Calculated properties

Calculations on the (11-20) surface plane of NiAuSnSb (P3m1, #156) (4.1 Å slab) with r²SCAN yield a surface energy of 0.70 J/m2.
With HSE, we obtain for the (001) surface plane of Au4Ag3Sn2 (C2/m, #12) (17.1 Å slab) (remark: doubtful: it includes the strain energy of another functional's geometry) a surface energy of 0.81 J/m2.
With MACE-MPA-0 (machine-learned potential), we obtain for the (010) surface of Nb3CN2 (P21) (15.6 Å film) a surface energy of 2.00 J/m2.
Calculations on the (010) surface plane of Bi2S2Se (Immm, #71) (8.3 Å slab) with HSE yield a surface energy of 0.25 J/m2.